DFT results

We ran r2SCAN+rVV10 on a freestanding (011)-oriented Hf₀.₅Zr₀.₅O₂ thin film 8 cation layers thick, cut from the ferroelectric orthorhombic Pca2_1 phase (c polar axis, Hf and Zr ordered in alternate planes, -3% biaxial in-plane strain, 1 pairs of OH⁻ (positive face) and H⁺ (negative face) per 35 Å² cell) (remark: not checked against measurements; it may have no barrier to the lower form; sensitive to the arrangement of H; only metastable; the k-mesh can miss a band edge) and found that its Eea (positively polarised face) is 3.13 eV.

We ran r2SCAN+rVV10 on a freestanding (001)-oriented nonpolar Pbcn ZrO₂ thin film with a thickness of 6 cation layers (hkl in the 5.0 × 5.6 × 5.2 Å cell setting, 1 H₂O/28 Å² adsorbed on each face) (remark: not checked against measurements; the Pbcn crystal isn't quite a minimum; it may have no barrier to the lower form; sensitive to the arrangement of H; only metastable; the k-mesh can miss a band edge) and found that its χ (bulk CBM, two-surface average) is 1.51 eV.

We ran one-shot HSE06 on r2SCAN+rVV10 orbitals and geometries on the 8-cation-layer unsupported (100) slab of anatase TiO₂ (space group I41/amd) (2×1 supercell (72 Å²), on top and bottom faces alike 2 sets each of 3 O replaced by 2 N) (remark: not checked against measurements; one-shot gaps come out too wide in this compound; the k-mesh can miss a band edge) and found that its χ (bulk CBM, two-surface average) is 3.40 eV.

We ran one-shot HSE06 on r2SCAN+rVV10 orbitals and geometries on a free-standing (100) film of 4 cation layers cut from polar orthorhombic (Pca21) HfO2 (polar axis c, with 2 H2O taken up on each face per 25 Å² cell) (remark: not checked against measurements; sensitive to the arrangement of H; the k-mesh can miss a band edge) and found that its χ (bulk CBM, two-surface average) is 0.74 eV.